First-principles data

crystal & symmetry & system & functional & remark & result & expt. \\
\hline
ordered Mg0.5Zn0.5O & P4/mmm, No. 123 & (110) surface, thickness t = 12.6 Å & PBE+U & - & theoretical electronic band gap 1.78 eV & Mg0.5Zn0.5O (alloy): band gap = 4.5 eV (film) \\
ordered Si0.5Ge0.5 & Iba2, No. 45 & (100) surface, 10.2 Å thick hydrogen-passivated film & DFT (r2SCAN) & doubtful: it includes the strain energy of another functional's geometry & surface energy γ relative to the bulk crystal and gas-phase H2 0.145 J/m² & - \\
Hf1 S1 Se1 & R3m, No. 160 & 2D form, 3-layer slab & DFT (PBEsol) & doubtful & E_vac − E_VBM 6.43 eV & - \\
Fe3 Sn1 & Fm-3m, No. 225 & - & MACE-MPA-0 (machine-learned potential) & - & E_f 0.09 eV per atom & - \\
Zn4Te2SSe & Amm2 & - & PET-OMAD-S (machine-learned potential) & - & GH 26.48 GPa; isotropic Young's modulus in the Voigt–Reuss–Hill (VRH) scheme 68.73 GPa; max. Γ phonon freq. (computed cell) 269.1 cm^-1; mixing enthalpy with respect to Amm2 Zn4S3Se and Amm2 Zn4Te3Se 28.63 meV per atom; Poisson's ratio (Voigt–Reuss–Hill average) 0.298; polycrystalline longitudinal elastic wave velocity vl 4.138 km s⁻¹ & - \\
Ga5AlN6 & P31m & (10-10) surface, 9.5 Å film & HSE06@PBE & - & theoretical lowest direct band-gap energy E_dir 3.350 eV & - \\
monoclinic NaOH & P21/m & (010) surface, 8.4 Å film & DFT (r2SCAN) & - & E_vac − E_VBM 4.43 eV & - \\
ordered MoS1.5Te0.25Se0.25 & Cm, No. 8 & neutral Vac_Mo (site 4 of 4), 24-atom supercell & PBE+D3(BJ) & - & theoretical HOMO-LUMO energy gap ΔEHL 0.000 eV & - \\
C4 Ta3 Ti1 & Pm-3m, No. 221 & B_C (next to 6 Ta), sublattice concentration 1/16 & DFT (r2SCAN) & - & substitution energy 0.22 eV & - \\
Bi1 Cs1 F6 & R-3, No. 148 & (11-20) surface, thickness t = 8.0 Å & DFT (PBEsol) & - & mean NN distance 2.140 Å; separation of the film's two opposite outermost atomic planes 7.273 Å; closest atom–atom distance 2.000 Å & - \\
B1 Be2 Cs1 F2 O3 & R32, No. 155 & Cl_O, sublattice concentration 1/12 & DFT (r2SCAN) & - & total spin magnetic moment of the cell 1 μB; maximum site-projected spin moment 0.141 μB & - \\
ordered Al0.5Ga0.5N & R-3m, No. 166 & - & DFT (PBE) & - & mean atomic volume 9.1 A^3/atom & - \\
N2 Si1 Zn1 & R3m, No. 160 & - & DFT (PBEsol) & - & theoretical lowest direct band-gap energy E_dir 0.684 eV & - \\
As1 Ga1 & - & (110)-oriented slab, ca. 8 Å thick, outermost arsenic exchanged for phosphorus & DFT (PBEsol) & - & theoretical electronic band gap 1.06 eV & - \\
B1 N1 & P-6m2, No. 187 & neutral Vac_B (site 1 of 2), nitrogen-rich, 48 atoms/cell & PET-OMat-S (machine-learned potential) & doubtful: it includes the strain energy of another functional's geometry & formation energy 7.00 eV & - \\
Hf1 N3 Nb1 Ti1 & Imm2, No. 44 & (010) surface, thickness t = 6.5 Å & DFT (PBEsol) & - & mean NN distance 2.103 Å; separation of the film's two opposite outermost atomic planes 4.579 Å; closest atom–atom distance 2.001 Å & - \\